First-principles data

formula	space group	case	functional	remark	result
Ta5N6	P63/mcm	interstitial zinc diffusion	optB86b-vdW on r2SCAN geometries	not checked against measurements; a lower path may be missing; may be a little too low, as the path may rely on the cell's periodic images	E_m in the (001) plane 3.88 eV; upper bound on the 3D migration barrier 8.06 eV; highest saddle-point energy along the Zn diffusion path relative to bulk Zn 6.25 eV
gaseous Mn(SiH3)(CO)4	-	name: tetracarbonyl(silyl)manganese	ωB97X-D3(BJ)	-	Hirshfeld charge on Mn 0.02 e; net charge on the silyl ligand from Hirshfeld analysis -0.10 e; least positive net Hirshfeld charge on one coordinated CO 0.01 e; maximum Hirshfeld ligand charge q_max(CO) 0.03 e
baddeleyite-type HfO2	-	complex of lanthanum replacing hafnium and carbon replacing oxygen (La_Hf–C_O), on the O site with 3 Hf neighbours at a mean 2.08 Å, net spin 1 μB at charge +2 and 2 μB at charge +1, in a metastable form at charge +1	DD-r2SCAN	it has rearranged away from the named sites; one charge is never the lowest (negative U); from an extrapolated curve; such barriers missed their lab check, and real ones can be far lower	ΔE_b for electron capture, q = +2 (classical, from potential energy curves along the configuration coordinate) 0.31 eV
N on O's site in amorphous Ga-Zn oxide (Ga:Zn = 1:1)	-	at an O site originally bonded to Ga at 1.85 Å, Ga at 1.89 Å, Zn at 2.12 Å, Zn at 2.25 Å, Fermi level at the conduction band minimum, against ½N2 and ½O2	DFT-r2SCAN	a learned potential made the glass; not checked against measurements, and a related check on crystals missed; a single hole may be bound too weakly; one site in one model	formation energy at charge 0 4.51 eV
GaN	P63mc	ordered alloy with Sc on 1 of 6 Ga sites, wurtzite structure, neutral Ga5ScN6 cell of symmetry P31m, in shear on (10-10) along [-12-10], other stresses relaxed	HSE06 on r2SCAN geometries	not checked against measurements; earlier instabilities weren't tested	ideal shear strength (estimated at the r2SCAN peak strain) 15.0 GPa
the reaction Si2H6* → 2 SiH3* on Ir(111) precovered with 2.5 Me-amd per nm²	-	1.61 nm² cell, Me-amd: N,N'-dimethylacetamidinate	optB88-vdW//rev-vdW-DF2	the same calculation in rev-vdW-DF2 missed its lab check on clean surfaces' barriers; a bond is so stretched that an adsorbate may be little more than its pieces; the path may rise further; only an estimate, as no saddle converged	activation barrier for the back reaction starting from separately adsorbed products 3.95 eV
oxygen vacancy near the interface between HfO2 and In-terminated InP(001)	-	2.1 Å into the amorphous HfO2 from interface 1, the upper cation-terminated (001) face of InP against HfO2, at a site bonded to 3 Hf, Fermi level at the VBM of InP, against O2 molecules	DFT-HSE06	one site in one model; not checked against measurements	formation energy of the defect with charge q = +1 3.28 eV
hydroxylated monoclinic ZrO2(-111) surface (4.5 bridging OH/nm²)	-	C atom (bonded to 3 H and Si; one of 3 alike) of intact adsorbed SiHMe3, coverage 0.75 per nm²	HSE06 ΔSCF on r2SCAN+rVV10 geometries	not checked against measurements	core-level C 1s binding-energy shift (relative to C bonded to 3 H and Si in gaseous SiHMe3) -0.55 eV
parallel bilayer of GaSe-type InS in AbbA BccB stacking	-	sites lettered from the bottom, anions in capitals	DFT (LDA)	not checked against measurements	calculated bandgap energy 1.41 eV
SiC	P63mc	6H polytype, in shear on (0001) along [1-100], other stresses relaxed	RPBE	the same calculation in r2SCAN missed its lab check; the crystal gives way abruptly	theoretical shear strength at the first true-stress peak 28.4 GPa
polar o-Hf0.75Zr0.25O2 with 6.25% of the cations replaced by Ba and 3.12% of the O sites left vacant as compensation	-	stress-free, one quasi-random Hf23Zr7Ba2O62 cell	DFT-PBEsol	not checked against measurements	calculated bandgap energy (counting any defect levels) 3.69 eV
pristine α-Al2O3(1-102)	-	ordered monolayer of the amine C10H6F17N (R-NH2 → RNH2*, R = 1H,1H,2H,2H-perfluorodecyl), 3.08 molecules per nm², 3 per cell	BEEF-vdW on rev-vdW-DF2 geometries	not checked against measurements	average reaction energy per adsorbate (uncoated surface and gas as reference, negative = favourable) -2.27 eV